DFT results

rhombohedral In₂PBi (R3m) | PW91 | near-Fermi-level density of states (DOS, window half-width ≈ 0.2 eV): 0.175 states/eV per atom | Fermi-surface average of vF: 3.551 10⁵ m/s
Ta3VO10 (Pm), -2% uniaxial strain along [010] | PET-OMat-S (machine-learned potential) | E_strain: 3.930 meV/atom | uniaxial stress (tension positive): -4.528 GPa
trigonal ordered In₀.₂₅Ga₀.₇₅Se (P3m1), ε_[112̄0] = +1.5%, uniaxial | GW (G0W0@PBE) | calculated minimum direct band gap: 1.151 eV
rhombohedral Hf₂Zr₂TiSe₁₀ (R3̄m) | HSE | calculated band gap: 0.0 eV
ramsdellite MnO₂ | GGA-PBE | calculated minimum direct band gap: 0.806 eV [experiment: MnO2 (β, P42/mnm): band gap = 0.26 eV]
monoclinic MgMnZnN₃ (Cc), alternating spin-up and spin-down (001) planes | optB88-vdW | calculated band gap: 0.0 eV
Li3Al2 (R-3m), +2.4% biaxial strain in the (11-20) plane | MACE-MPA-0 (machine-learned potential) | E_strain: 5.613 meV/atom | average in-plane stress (σxx + σyy)/2 (tensile > 0): 2.219 GPa
rhombohedral Zr₂FeCu₃ (R3̄m) | PET-OMat-S (machine-learned potential) | elastic stiffness constant C44: 56.08 GPa | isotropic Poisson ratio (VRH): 0.344 | polycrystalline longitudinal elastic wave velocity vl: 4.739 km/s | S-wave velocity of the polycrystalline material: 2.314 km/s | Debye characteristic temperature from elastic data: 315.3 K
orthorhombic Ta₂NbW₃ (Cmmm) | r²SCAN | near-Fermi-level density of states (DOS, window half-width ≈ 0.2 eV): 0.737 states/eV per atom
Al3PAs2 (P63mc) | GFN1-xTB (tight binding) | cell volume per atom: 22 Å³ per atom
cubic MnRuPtGa (F4̄3m) | r²SCAN | near-Fermi-level density of states (DOS, window half-width ≈ 0.2 eV): 0.544 states/eV per atom | Fermi-surface average of vF: 2.781 10⁵ m/s | spin polarization near the Fermi level: 78.65 % | max. atomic spin moment ms: 3.673 μ_B
hexagonal ReSeTe (P6₃mc), keeping the WSeTe lattice | r²SCAN | near-Fermi-level density of states (DOS, window half-width ≈ 0.2 eV): 0.916 states/eV per atom
AlB5N6 (Cm), +2.4% biaxial strain in the (001) plane | DFT-LDA (remark: doubtful) | direction-averaged hole mass mh (harmonic mean): 1.166 m0
trigonal ordered Cd₀.₅Zn₀.₅Te (P3m1), ε_[11̄00] = +1.6%, uniaxial | HSE06@PBE | calculated minimum direct band gap: 1.506 eV
hexagonal PdNi₃In₂ (P6̄m2) | RPBE | cell volume per atom: 17 Å³ per atom
beta-BiAsO₄ | GGA-PBEsol | density ρ: 7.607 g/cm³ | nearest-neighbor distance averaged over all atoms: 1.839 Å | lattice parameter along the a axis: 5.107 Å | cell length c: 11.65 Å | mean bond length between the Bi site and its 8 nearest neighbours: 2.450 Å [experiment: density = 7.64 g/cm³ (tetrarooseveltite, scheelite type, from X-ray cell), a = 5.09, c = 11.724 Å (tetragonal)]
trigonal CdGaGeH (P3m1) | PET-OMat-S (machine-learned potential) (remark: without LO-TO splitting) | ω_max(Γ): 1297 cm-1
tetragonal Fe₂Co₃Ni₃ (P4mm) | EAM (force field) | elastic stiffness constant C44: 107.6 GPa | isotropic Poisson ratio (VRH): 0.333 | polycrystalline longitudinal elastic wave velocity vl: 5.284 km/s | S-wave velocity of the polycrystalline material: 2.647 km/s | Debye characteristic temperature from elastic data: 395.3 K
monoclinic ordered Sn₀.₅Ge₀.₅Te (Cm), -1.5% biaxial strain in (100), no Poisson relaxation | DFT-LDA | nearest-neighbor distance averaged over all atoms: 2.894 Å | longest center-to-vertex distance in the Te coordination polyhedron: 3.171 Å
rhombohedral ordered Sn₀.₂Ge₀.₂Si₀.₆ (R3m) | DFT-LDA | near-Fermi-level density of states (DOS, window half-width ≈ 0.2 eV): 0.059 states/eV per atom
monoclinic HfZrSi₂O₈ (P2) | MACE-MPA-0 (machine-learned potential) | heat of formation: -3.1 eV atom⁻¹
FeCoNi2 (Pmm2), -1.2% biaxial strain in the (100) plane | GGA-PBEsol | lattice parameter along the a axis: 3.525 Å | length of lattice vector b: 3.465 Å | cell length c: 10.28 Å | density ρ: 9.210 g/cm³ | nearest-neighbor distance averaged over all atoms: 2.428 Å | d_min(Ni–first shell): 2.420 Å
CsCl-type LaAg (Pm3̄m) | MS2 | calculated band gap: 0.0 eV [experiment: band gap = 0 eV (a metal, no gap)]
orthorhombic InB₂AlP₄ (Amm2), ε_[001] = +2%, uniaxial | GGA-PBEsol | cell volume per atom: 17 Å³ per atom
cubic K₂SeBr₆ (Fm3̄m), ε_[110] = +1%, uniaxial | r²SCAN (remark: doubtful) | me*: 0.36 m0
TiSn2S6 (P-3m1) | PBE+D3(BJ) | me*: 0.95 m0
tetragonal ReRh (P4/mmm), ε_[110] = -1%, uniaxial | vdW-DF-C09 | cell volume per atom: 14 Å³ per atom
GaBP2 (P3m1), -1.6% biaxial strain in the (0001) plane | GGA-PBEsol | lattice parameter along the a axis: 3.432 Å | cell length c: 5.933 Å | density ρ: 3.909 g/cm³ | nearest-neighbor distance averaged over all atoms: 2.062 Å | d_min(P–first shell): 1.971 Å | longest center-to-vertex distance in the P coordination polyhedron: 2.328 Å
Ni3Si (Pm-3m), at 10 GPa | GFN1-xTB (tight binding) | cell volume per atom: 11 Å³ per atom
monoclinic MgYGaSnN₄ (Pm) | GW (G0W0@PBE) | calculated band gap: 1.5 eV
rutile FeF₂, keeping the MnF₂ lattice | GGA-PBE | net spin moment: 0.0 Bohr magnetons per atom [experiment: FeF2 (amorphous): saturation moment per atom = 1.3 μB (film, approximate; saturated at high field, below 21 K, magnetization)]
orthorhombic LuGaSn (Imma) | PET-OMAD-S (machine-learned potential) | lowest zone-center optical phonon frequency (negative if imaginary): -57.43 cm-1